First-principles data

hexagonal SeZn | WC | calculated band gap: 1.39 eV; vs expt.: band gap 2.8 eV (wurtzite)
CdKLiSe2 (I-4m2) | LDA | calculated band gap: 1.20 eV
HgMg2S4Zn (P3m1) | LMBJ | calculated band gap: 2.26 eV
CdGePSb (I212121) | HSE06 | calculated band gap: 0.55 eV
2H-CuO2Y, +2.4% shear, axes [11-20] and [1-100] | DD-r2SCANH+SOC | calculated band gap: 4.50 eV; vs expt.: unstrained CuO2Y (phase not stated): optical gap 3.5 eV
HfRu2Zr (P4/mmm), in the ZrTaRu2 lattice | r2SCAN | calculated band gap: 0.00 eV
BaTaNbO6 (Cm) | TASK | calculated band gap: 4.53 eV
wurtzite AlSb (P6_3mc) | LMBJ | calculated band gap: 1.51 eV; vs expt.: AlSb (zincblende, F-43m): band gap 1.63 eV
AuIn2Pd2 (P3m1) | WC | calculated band gap: 0.00 eV
CaPt3SrZn (R3m) | LDA | calculated band gap: 0.00 eV
Si2V2W (P4/mbm) | r2SCAN | calculated band gap: 0.00 eV
LaPt2Cu2 (P4/mmm) | HSE06 | calculated band gap: 0.00 eV
AlB2N3 (P3m1), (11-20) biaxial strain, ε = +1% | evGW0@r2SCAN | calculated band gap: 4.72 eV
HfS2Se2Zr (C2/m) | HISS | calculated band gap: 1.50 eV
MnSe (I-4m2) | HSE06 | calculated band gap: 3.12 eV; vs expt.: MnSe (NaCl type, Fm-3m): band gap 2.5 eV
CuGaS2 (P-4m2), on the lattice of CuGaSe2 | QSGW | calculated band gap: 1.72 eV; vs expt.: unstrained CuGaS2 (chalcopyrite, I-42d): band gap 2.43 eV (direct)